HfSnSe4 in C2/m, no. 12, at T = 300 K; r2SCAN+rVV10; median speed of the phonons responsible for heat conduction along the easiest heat-flow direction: 1.9 km/s; median relaxation time of heat-carrying phonons along the highest-κ direction: 14 ps
SrGeTeO6 in P312, at 600 K; r²SCAN; median heat-carrier speed in the least thermally conductive direction: 1.9 km/s; median relaxation time τ of the heat carriers in the most thermally resistive direction: 6.2 ps
BiGa2S4 in P4/nnc, at 300 K; r²SCAN; median speed of the phonons responsible for heat conduction along the easiest heat-flow direction: 2.5 km/s; median relaxation time of heat-carrying phonons along the highest-κ direction: 18 ps
Rb2Pd3S4 in Fmmm, no. 69, at T = 300 K; r²SCAN; median heat-carrier speed in the least thermally conductive direction: 0.95 km/s; median relaxation time τ of the heat carriers in the most thermally resistive direction: 11 ps
AgMg2InS4 in Cm, no. 8, at T = 300 K; r²SCAN; median speed of the phonons responsible for heat conduction along the easiest heat-flow direction: 1.8 km/s; median relaxation time of heat-carrying phonons along the highest-κ direction: 3.0 ps
BaZnMnSe3 in Cmcm, no. 63, at T = 300 K; r2SCAN+rVV10; median heat-carrier speed in the least thermally conductive direction: 1.1 km/s; median relaxation time τ of the heat carriers in the most thermally resistive direction: 4.0 ps
YBiTe3 in R3m, no. 160, at T = 300 K; r2SCAN+rVV10; median speed of the phonons responsible for heat conduction along the easiest heat-flow direction: 1.1 km/s; median relaxation time of heat-carrying phonons along the highest-κ direction: 21 ps
CsHoSiS4 in P212121, at 600 K; r2SCAN+rVV10; median speed of the phonons responsible for heat conduction along the easiest heat-flow direction: 1.2 km/s; median relaxation time of heat-carrying phonons along the highest-κ direction: 3.7 ps
As2Se2S in C2/m, no. 12, at T = 300 K; r2SCAN+rVV10; median speed of the phonons responsible for heat conduction along the easiest heat-flow direction: 1.6 km/s; median relaxation time of heat-carrying phonons along the highest-κ direction: 3.6 ps
Ta2S in Pbcm, no. 57, at T = 300 K; r²SCAN; median speed of the phonons responsible for heat conduction along the easiest heat-flow direction: 1.6 km/s; median relaxation time of heat-carrying phonons along the highest-κ direction: 25 ps
SrGa2S4 in Cccm, at 300 K; r²SCAN; median speed of the phonons responsible for heat conduction along the easiest heat-flow direction: 2.4 km/s; median relaxation time of heat-carrying phonons along the highest-κ direction: 7.7 ps
Ba2OI2 in Ibam, no. 72, at T = 300 K; r2SCAN+rVV10; median speed of the phonons responsible for heat conduction along the easiest heat-flow direction: 1.4 km/s; median relaxation time of heat-carrying phonons along the highest-κ direction: 4.6 ps
Sn2TeSe3 in Pm, no. 6, at T = 600 K; r2SCAN+rVV10; median speed of the phonons responsible for heat conduction along the easiest heat-flow direction: 1.9 km/s; median relaxation time of heat-carrying phonons along the highest-κ direction: 5.2 ps
Na2PtO2 in Immm, at 600 K; r²SCAN; median heat-carrier speed in the least thermally conductive direction: 1.7 km/s; median relaxation time τ of the heat carriers in the most thermally resistive direction: 9.2 ps
RbDyO2 in R-3m, no. 166, at T = 300 K; r²SCAN; median speed of the phonons responsible for heat conduction along the easiest heat-flow direction: 1.9 km/s; median relaxation time of heat-carrying phonons along the highest-κ direction: 8.1 ps
Al2Se3 in Imm2, no. 44, at T = 600 K; r2SCAN+rVV10; median heat-carrier speed in the least thermally conductive direction: 1.5 km/s; median relaxation time τ of the heat carriers in the most thermally resistive direction: 12 ps
Ho(OH)2Cl in P2_1/m, no. 11, at T = 300 K; r2SCAN+rVV10; median speed of the phonons responsible for heat conduction along the easiest heat-flow direction: 1.9 km/s; median relaxation time of heat-carrying phonons along the highest-κ direction: 6.9 ps
NbS3-HP in P2_1/m, no. 11, at T = 300 K; r2SCAN+rVV10; median heat-carrier speed in the least thermally conductive direction: 1.7 km/s; median relaxation time τ of the heat carriers in the most thermally resistive direction: 54 ps
Sr2YFeO5 in Cmc2_1, no. 36, at T = 300 K; r2SCAN+U; median heat-carrier speed in the least thermally conductive direction: 1.9 km/s; median relaxation time τ of the heat carriers in the most thermally resistive direction: 7.0 ps
A7 P in R-3m, no. 166, at T = 600 K; r2SCAN+rVV10; median heat-carrier speed in the least thermally conductive direction: 2.3 km/s; median relaxation time τ of the heat carriers in the most thermally resistive direction: 4.3 ps
RbSc5Te8 in C2/m, at 300 K; r2SCAN+rVV10; median speed of the phonons responsible for heat conduction along the easiest heat-flow direction: 1.2 km/s; median relaxation time of heat-carrying phonons along the highest-κ direction: 5.3 ps
Na2PdO3 in C2/m, no. 12, at T = 600 K; r²SCAN; median speed of the phonons responsible for heat conduction along the easiest heat-flow direction: 2.7 km/s; median relaxation time of heat-carrying phonons along the highest-κ direction: 3.7 ps
PtSnS4 in C2/m, no. 12, at T = 600 K; r2SCAN+rVV10; median heat-carrier speed in the least thermally conductive direction: 1.4 km/s; median relaxation time τ of the heat carriers in the most thermally resistive direction: 47 ps
Ge2SeS in Pmc2_1, no. 26, at T = 600 K; r2SCAN+rVV10; median heat-carrier speed in the least thermally conductive direction: 1.4 km/s; median relaxation time τ of the heat carriers in the most thermally resistive direction: 15 ps